First-principles data

Q: What does r2SCAN on HSE06 geometries give for Zn on Si's site in diamond cubic Si (Fd-3m) (charge -1, spin 1/2, about Cs symmetry, nucleus: Zn with 4 Si at 2.35 to 2.50 Å, part of the defect, 2.5 Å from the atom with the most spin) (remark: the isotropic part lacks core polarization)?
A: The isotropic part of the zinc-67 hyperfine coupling is -11.2 MHz and the ⁶⁷Zn anisotropic hyperfine constant b (A∥ = a + 2b) is 9.54 MHz.

Task: estimate the binary-encounter-Bethe (BEB) theory on Hartree-Fock orbitals with an ωB97M-V threshold result for gaseous SiFClI2 (name: chlorofluorodiiodosilane) (remark: not checked against measurements).
Answer: Maxwellian-averaged ionization rate coefficient at an electron temperature of 2 eV 4.9e-16 m³/s, Maxwellian-averaged ionization rate coefficient at an electron temperature of 3 eV 4e-15 m³/s, Maxwellian-averaged ionization rate coefficient at an electron temperature of 5 eV 2.5e-14 m³/s and Maxwellian-averaged ionization rate coefficient at an electron temperature of 10 eV 1.2e-13 m³/s

Task: estimate the hybrid DFT (HSE06) result for YCo2B2 (yttrium cobalt boride) (I4/mmm, No. 139) (r2SCAN lattice parameters and atomic positions).
Answer: G/A (ballistic) across (001) 0.631 ×10¹⁵ S/m², G/A (ballistic) across (100) 0.399 ×10¹⁵ S/m², G/A (ballistic) across (110) 0.455 ×10¹⁵ S/m², G/A (ballistic) across (101) 0.451 ×10¹⁵ S/m² and G/A (ballistic) across (111) 0.463 ×10¹⁵ S/m²

Q: What does one-shot HSE06 on r2SCAN+rVV10 orbitals and geometries give for a free-standing (110) film of 8 cation layers cut from monoclinic (P21/c) HfO2 (with 3 H2O taken up on each face per 38 Å² cell) (remark: the same calculation in r2SCAN+rVV10 missed its lab check)?
A: The surface formation energy (mean of both faces, relative to the crystal and free H2O at 0 K) is -0.2 J m-2 and the average adsorption energy E_ads per H2O molecule, referenced to the clean slab (negative if favourable) is -1.364 eV.

Task: estimate the r2SCAN-D4//ωB97X-D3(BJ) result for electron-induced heterolytic cleavage of gas-phase CuBr into the Cu cation and the Br anion (remark: not checked against measurements).
Answer: minimum energy thermochemically required for the reaction at 0 K 8.28 eV

Task: estimate the r2SCAN+rVV10 result for the reaction Si-N + H2O → Si-OH + H-N of one molecule with one Si-N bond in a-SiCN:H with 21 at.% H (modeled as Si46N32C26H28) (for one 1.79 Å Si–N linkage taken as typical, its target Si having 4 bonds to N and its leaving N bridging 3 Si at 115° and 124° to the linkage, with the molecule at the site before reaction) (remark: the glass is a bond-switching model; other bonds change too).
Answer: Si–N distance for the scissile bond (attacked to departing atom) 1.85 Å, distance from the molecule-derived O to the attacked Si site 3.01 Å, separation of the migrating hydrogen from the molecule-derived oxygen 1.02 Å and N(leaving)–H(transferred) distance 2.80 Å

Task: estimate the transition-state theory on optB88-vdW//r2SCAN+rVV10 result for the reaction Hf(OiPr)4 → Hf(OiPr)3* + OiPr* (Hf(OiPr)4 = tetraisopropoxohafnium) at a full inhibitor layer of butanethiol (bound by BuSH → C4H9* + S* + ½ H2; 2.7 per nm²) on bare W(110) (1.48 nm² cell, gas at 10 Pa) (remark: not checked against measurements; an unconfirmed saddle; the inhibitors move aside, over an unknown barrier; with estimated vibrations).
Answer: log10(k_−1/s⁻¹) for the reverse step at 250 °C 3.0

Q: What does r2SCAN + spin-orbit coupling give for half-Heusler MgAuSn (r2SCAN lattice parameters and atomic positions)?
A: The Fermi velocity averaged over the Fermi surface is 10.5 ×10⁵ m/s.

Task: estimate the rev-vdW-DF2 on r2SCAN+rVV10 geometries result for one Bi atom on free-standing graphene with a six-atom hole (one ring) whose 6 rim atoms are replaced by O (remark: the same calculation in r2SCAN+rVV10 missed its lab check; the top is a crossing of two electronic states).
Answer: ΔETS for atom permeation, referenced to the gas-phase atom 0.84 eV and saddle-point energy for permeation through the sheet, relative to an adatom on the pristine sheet 1.02 eV

Task: estimate the DFT (r2SCAN) result for C on Al's site in α-Al2O3 (R-3c) (neutral, 1 unpaired electron, C relaxed off the site).
Answer: C self-force constant along the softest principal axis 14.9 eV/Å², C self-force constant in the principal direction of intermediate stiffness 39.0 eV/Å² and on-site IFC of C (stiffest axis) 39.0 eV/Å²

Q: What does DFT-PBEsol give for V_Cu-mediated Co_Cu diffusion in Cu (Fm-3m, No. 225) (path: the lowest for long-range travel) (remark: a rival form or path lies close; this method missed its lab check)?
A: The lowest principal value of the migration dipole tensor, P_saddle − ⟨P_ground⟩ with the ground state averaged over its orientations (positive when it dilates the lattice) is -0.4 eV, the intermediate principal component of the activation elastic dipole, saddle point minus orientation-averaged ground state (positive if it expands the crystal) is 0.2 eV and the largest principal value of the saddle-point elastic dipole tensor relative to the orientationally averaged ground-state dipole tensor (positive for lattice expansion) is 6.9 eV.

Task: estimate the binary-encounter-Bethe (BEB) theory on Hartree-Fock orbitals with an ωB97M-V threshold result for gaseous Hf(CH2Ph)Cl3 (name: (benzyl)trichlorohafnium) (remark: not checked against measurements; Hartree-Fock's electronic state may differ from DFT's).
Answer: total electron ionization (EI) cross-section maximum 27.0 Å² and electron energy at the peak of the ionisation cross section 74 eV